With evGW@r2SCAN, we obtain for MgHg2Se3 [Cmc21] a calculated Eg (direct) of 1.107 eV.
Calculations on orthorhombic InGa3Al2P6 [Pmm2, no. 25] with HSE06 yield a calculated bandgap energy of 2.10 eV.
With r2SCAN+D3(BJ)-ATM, we obtain for zincblende BP [F-43m, no. 216] (-1% axial strain in the [110] direction) an E_strained − E_unstrained of 1.496 meV/atom and a uniaxial normal stress (compression negative) of -4.178 GPa.
Calculations on LiAlH2 [Cmcm] with HSE06 yield a calculated Eg (direct) of 0.785 eV.
Calculations on NiPd4Bi [C2/m] with BEEF-vdW yield a calculated bandgap energy of 0.00 eV.
Calculations on monoclinic In2Ga2SSe3 [Pm, no. 6] (biaxial ε∥ = -3%, (001) plane) with r2SCAN+D4 yield a mean atomic volume of 25.3 Å³ per atom.
With HISS+SOC, we obtain for rhombohedral WTiC2 [R-3m, no. 166] a mean atomic volume of 9.9 Å³ per atom.
With LDA (VWN), we obtain for trigonal MgCdSSe [P3m1, no. 156] (pressure: 8 GPa) a calculated bandgap energy of 1.45 eV.
Calculations on Ni2Si3 [P63/mmc] with PBEsol yield an incompressibility of 173 GPa.
With LDA, we obtain for orthorhombic Sr2FeO3 [Immm, no. 71] a mean atomic volume of 13.5 Å³ per atom.
With HSE06, we obtain for tetragonal SrMgIn2Al [I-4m2, no. 119] a calculated bandgap energy of 0.00 eV.
With r2SCAN, we obtain for rhombohedral MgCdZn3S5 [R3m, no. 160] (+2% axial strain in the [1-100] direction) a mean atomic volume of 21.5 Å³ per atom.
Calculations on tetragonal Ti2NbZn [I4/mmm, no. 139] with PBEsol yield a ρ × λ (directional average) of 9.376 10⁻¹⁶ Ω m², an ab-plane ρ × λ of 9.605 10⁻¹⁶ Ω m², a ρλ along the c-axis of 8.948 10⁻¹⁶ Ω m², a Poisson's ratio (Voigt–Reuss–Hill average) of 0.337, a speed of sound (longitudinal, polycrystalline) of 5.517 km/s and an aggregate shear-wave velocity VS of 2.736 km/s.
Calculations on tetragonal Rb2AsOF5 [I4mm, no. 107] with PBEsol (remark: without LO-TO splitting) yield a highest-frequency Γ mode without LO–TO splitting of 846 cm-1.
Calculations on rhombohedral Pt3Se4S4 [R3, no. 146] with MACE-MPA-0 (machine-learned potential) (remark: doubtful: the cell is unstable against strain in DFT) yield a G_Hill of 35.24 GPa, a VRH Young's modulus of 89.35 GPa, a Poisson's ratio (Voigt–Reuss–Hill average) of 0.268, a speed of sound (longitudinal, polycrystalline) of 3.757 km/s, an aggregate shear-wave velocity VS of 2.116 km/s and a Debye temperature from elastic wave velocities of 259.3 K.
With LDA, we obtain for orthorhombic HfPd5 [Cmmm, no. 65] a density of states N(E) averaged over approximately EF ± 0.2 eV of 0.459 states/eV per atom.